Calculated properties

| compound | space group | system | functional | remark | net magnetic moment of the simulation cell (spin only) [Bohr magnetons] | largest local magnetic moment (spin contribution) [Bohr magnetons] |
|---|---|---|---|---|---|---|
| monoclinic Co₃Se₄O₁₀Cl₂ | #12 | Li_Co (site 1 of 2), 1 out of 6 | r2SCAN | - | 16 | 2.741 |
| rhombohedral SnSb₂Te₄ | #166 | Ti_Sb, 1 out of 8 | r2SCAN | - | 1 | 1.021 |
| monoclinic BaMoO₄ | #15 | Ge_Mo, 1 out of 4 | LDA | - | 2 | 0.569 |
| trigonal CdZnO₂ | #156 | neutral V_Cd (site 1 of 3), 36-site supercell | r2SCAN | doubtful: the moment doesn't fit the electron count, so bands are partly filled on this k-mesh | 1.751 | 0.372 |